Simulation summary

PaCrCoO₆ (P1̄); r2SCAN+U; nearest neighbours (Cr–O): 1.62 Å; nearest neighbours (Co–O): 1.99 Å; nearest neighbours (Pa–O): 2.02 Å
Zn₄AgSc (F4̄3m); r2SCAN; nearest neighbours (Zn–Zn): 2.55 Å; nearest neighbours (Ag–Zn): 3.00 Å; nearest neighbours (Sc–Zn): 3.00 Å
Pt₃Ti₅ (P4̄m2); r2SCAN; nearest neighbours (Ti–Ti): 2.45 Å; nearest neighbours (Ti–Pt): 2.53 Å
RbBBr₄ (Cmcm); r2SCAN+rVV10; nearest neighbours (B–Br): 2.02 Å; nearest neighbours (Rb–Br): 3.43 Å
Ag2PuBr8 (C2/m); r2SCAN+rVV10; nearest neighbours (Br–Br): 2.36 Å; nearest neighbours (Ag–Br): 2.61 Å; nearest neighbours (Pu–Br): 2.76 Å
AgThAsO (P4/nmm); r2SCAN; nearest neighbours (Th–O): 2.42 Å; nearest neighbours (Ag–As): 2.74 Å
Mn₂LaSiC (Cmcm); r2SCAN; nearest neighbours (Mn–C): 1.90 Å; nearest neighbours (Mn–Si): 2.52 Å; nearest neighbours (La–C): 2.74 Å
ZnSc₄ (I4/mmm); r2SCAN; nearest neighbours (Sc–Zn): 2.89 Å; nearest neighbours (Sc–Sc): 3.28 Å
NiIr2F8 (C2/m); r2SCAN+U; nearest neighbours (Ir–F): 1.95 Å; nearest neighbours (Ni–F): 2.03 Å
Al₅Ga₄Cs₃ (I4̄m2); r2SCAN; nearest neighbours (Ga–Ga): 2.46 Å; nearest neighbours (Ga–Al): 2.63 Å; nearest neighbours (Cs–Al): 3.70 Å; nearest neighbours (Cs–Cs): 3.77 Å
RhZr₆S₂ (Pnnm); r2SCAN; nearest neighbours (Zr–S): 2.65 Å; nearest neighbours (Zr–Rh): 2.67 Å
Cs2RbI3 (P-3m1); r2SCAN+rVV10; nearest neighbours (Rb–I): 3.68 Å; nearest neighbours (Cs–I): 3.82 Å
Ir₂Zr₃Hf (Pmc2₁); r2SCAN; nearest neighbours (Hf–Ir): 2.64 Å; nearest neighbours (Zr–Ir): 2.65 Å
Cu₃Sc₂Ca (P4/mmm); r2SCAN; nearest neighbours (Sc–Cu): 2.72 Å; nearest neighbours (Ca–Cu): 3.12 Å
Pt₂VTa₅ (P4̄m2); r2SCAN; nearest neighbours (Ta–V): 2.54 Å; nearest neighbours (Ta–Ta): 2.57 Å; nearest neighbours (Ta–Pt): 2.83 Å
Ga₂BaSi₂ (Cmcm); r2SCAN; nearest neighbours (Si–Si): 2.41 Å; nearest neighbours (Ga–Si): 2.51 Å; nearest neighbours (Ba–Si): 3.30 Å